According to PW91, rhombohedral ordered PbS0.5Se0.5 (R-3m) (+0.5% biaxial strain in the (0001) plane) has an energy relative to the unstrained cell of 0.297 meV/atom and a mean in-plane stress, positive in tension of 0.366 GPa.
At the PBEsol level, a sheet of HfTaSe4 shows a density of states within about 0.2 eV of the Fermi level of 0.359 states/eV per atom.
According to PBEsol, rhombohedral BGaNSb (R3m) (at 9 GPa) has a lattice constant a of 3.379 Å, a lattice constant c of 16.98 Å, a density of 6.418 g/cm³, a mean distance to the nearest neighbour of 1.819 Å, a shortest distance from N to its first shell of neighbours of 1.531 Å and a longest distance from N to its first shell of neighbours of 1.531 Å.
At the r²SCAN+D3(BJ) level, monoclinic ordered Si0.5Ge2.5Sb4 (Pm) shows a density of states within about 0.4 eV of the Fermi level of 0.259 states/eV per atom.
At the PBE+D3(BJ) level, trigonal Al3B3N4P2 (P3m1) (remark: doubtful: the cell may not be fully relaxed) shows a volume of 16.0 Å³ per atom.
According to PET-OMAD-S (machine-learned potential), cubic Ag3Au (Pm-3m) (on the lattice of AuZn3) has a bulk modulus of 251 GPa.
According to r2SCAN, rhombohedral Al3As5GaIn (R3m) has a calculated smallest direct gap of 0.766 eV.
According to HSE06@PBE, hexagonal AlInSe3 (P63/mmc) (at 6 GPa) (remark: doubtful: the step to a band edge, which was taken from another method's bands, may not hold here) has a calculated band gap of 0.86 eV.
At the EAM (force field) level, B2 MoTa (+0.5% biaxial strain in the (111) plane) shows a lowest optical phonon at the zone centre (negative if imaginary) of 169.5 cm⁻¹.
According to HSE06@PBE, orthorhombic GeO6Si2 (C222) (-1% biaxial strain in the (001) plane) has a calculated band gap of 6.66 eV.
According to LDA, trigonal Br2Ge3I4 (P-3m1) has a lowest optical phonon at the zone centre (negative if imaginary) of 14.79 cm⁻¹.
At the MS2 level, SrSc2Si2 (P4mm) (remark: doubtful: it includes the strain energy of another functional's geometry) shows an energy of formation of -0.32 eV per atom.